RhPt₃Zn₄ (P4/mmm), Ga substituting for Zn (Ga_{Zn}), 1 of 16 replaced by r2SCAN+SOC (remark: doubtful: it includes the strain energy of another functional's geometry) => substitution energy E_sub -0.2 eV
niobium hemicarbide (Nb₂C) (P3̄m1), Au substituting for Nb (Au_{Nb}), 1 of 18 replaced by SCAN+rVV10 (remark: doubtful: it includes the strain energy of another functional's geometry) => substitution energy E_sub 2.2 eV